Calculated properties

CuH₂O₆Se₂ (P2₁/c, monoclinic)
functional: r2SCAN+U
total magnetic moment per atom: 0.00 μ_B/atom

Mn₂RuV₃ (P4/mmm, tetragonal)
functional: r²SCAN
total magnetic moment per atom: 0.01 μ_B/atom

SrZnCr(PO4)2 (P-1)
functional: r2SCAN+U
total magnetic moment per atom: 0.00 μ_B/atom

MnNa₂Rh₂S₆ (C2/m, monoclinic)
functional: r²SCAN
total magnetic moment per atom: 0.00 μ_B/atom

Ag₂Cl₆Pu (P4₂/mnm, tetragonal)
functional: r2SCAN+U
total magnetic moment per atom: 0.44 μ_B/atom

C₁₄H₈Br₂N₂O₂Re (P-1, triclinic)
functional: r2SCAN+rVV10
total magnetic moment per atom: 0.00 μ_B/atom

Mg₃N₄Pu (P2/c, monoclinic)
functional: r²SCAN
total magnetic moment per atom: 0.00 μ_B/atom

AlFe₂La (R3m, rhombohedral)
functional: r²SCAN
total magnetic moment per atom: 1.03 μ_B/atom

MnRhZn₄ (Immm, orthorhombic)
functional: r²SCAN
total magnetic moment per atom: 0.00 μ_B/atom

AgMnIO6 (P312)
functional: r²SCAN
total magnetic moment per atom: 0.00 μ_B/atom

K2Pu2ZrSe6 (C2/m)
functional: r2SCAN+rVV10
total magnetic moment per atom: 0.91 μ_B/atom

Fe₂O₁₂PbSe₄ (P1, triclinic)
functional: r2SCAN+U
total magnetic moment per atom: 0.00 μ_B/atom

FeNi₅Sb (P4/mmm, tetragonal)
functional: r²SCAN
total magnetic moment per atom: 0.00 μ_B/atom

CCo₁₂Ge₄ (P4/mmm, tetragonal)
functional: r²SCAN
total magnetic moment per atom: 0.84 μ_B/atom

Rh5Pt6In (Cmmm)
functional: r²SCAN
total magnetic moment per atom: 0.48 μ_B/atom

La5RhSn2 (Pbam)
functional: r²SCAN
total magnetic moment per atom: 0.00 μ_B/atom